formula & symmetry & theory & result \\
\hline
Ir1 Ni1 Ti2 & No. 69 & r2SCAN meta-GGA & Ti–Ni nearest-neighbor distance 2.46 Å; Ti–Ir nearest-neighbor distance 2.62 Å \\
C7H3Li2NO4 & No. 15 & r²SCAN+rVV10 & C–H nearest-neighbor distance 1.08 Å; C–O nearest-neighbor distance 1.24 Å; C–N nearest-neighbor distance 1.34 Å; NN C–C separation 1.39 Å; Li–O nearest-neighbor distance 1.87 Å \\
Cu2Te2O5Cl2 & P-4 & r2SCAN meta-GGA & Te–O nearest-neighbor distance 1.88 Å; Cu–O nearest-neighbor distance 1.94 Å; Cu–Cl nearest-neighbor distance 2.22 Å \\
C6H4BClF3NO2 & C2/c & r²SCAN+rVV10 & H–O nearest-neighbor distance 0.98 Å; C–H nearest-neighbor distance 1.08 Å; C–N nearest-neighbor distance 1.32 Å; C–F nearest-neighbor distance 1.34 Å; B–O nearest-neighbor distance 1.35 Å; NN C–C separation 1.38 Å \\
Np2 O2 Se1 & No. 164 & r2SCAN meta-GGA & Np–O nearest-neighbor distance 2.37 Å; Np–Se nearest-neighbor distance 3.06 Å \\
Mg8 Rh4 Sr1 & No. 139 & r2SCAN meta-GGA & Mg–Rh nearest-neighbor distance 2.73 Å; Sr–Mg nearest-neighbor distance 3.05 Å \\
In3 Pd1 Rh2 Y3 & No. 189 & r2SCAN meta-GGA & Pd–In nearest-neighbor distance 2.75 Å; Rh–In nearest-neighbor distance 2.84 Å; Y–Rh nearest-neighbor distance 3.00 Å \\
Cu1 F6 Zn2 & No. 14 & r2SCAN meta-GGA & Cu–F nearest-neighbor distance 1.89 Å; Zn–F nearest-neighbor distance 1.95 Å \\
Mn6 V5 W1 & No. 65 & r2SCAN meta-GGA & V–Mn nearest-neighbor distance 2.59 Å; W–Mn nearest-neighbor distance 2.59 Å \\
Ca1 Zn1 Zr1 & No. 139 & r2SCAN meta-GGA & Zr–Zn nearest-neighbor distance 2.86 Å; Ca–Zn nearest-neighbor distance 3.16 Å \\
At2 Cl2 Fr2 Sn1 & No. 139 & r²SCAN+rVV10 & Sn–Cl nearest-neighbor distance 2.81 Å; Sn–At nearest-neighbor distance 3.24 Å; Fr–Cl nearest-neighbor distance 3.72 Å \\
Ca2 Ga1 Ni4 Sn3 & No. 115 & r2SCAN meta-GGA & Ni–Ga nearest-neighbor distance 2.50 Å; Ni–Sn nearest-neighbor distance 2.50 Å; Ca–Sn nearest-neighbor distance 3.29 Å \\
Ag1 Pt2 Se4 & No. 10 & r2SCAN meta-GGA & Pt–Se nearest-neighbor distance 2.44 Å; Ag–Se nearest-neighbor distance 2.60 Å \\
Br5 Fe1 Sc4 & No. 134 & r²SCAN+rVV10 & Fe–Sc nearest-neighbor distance 2.43 Å; Sc–Br nearest-neighbor distance 2.73 Å \\
Li2Sb & P-62c & r2SCAN meta-GGA & Li–Sb nearest-neighbor distance 2.83 Å \\
VP2 & I4/mcm & r2SCAN meta-GGA & NN P–P separation 2.18 Å; V–P nearest-neighbor distance 2.52 Å \\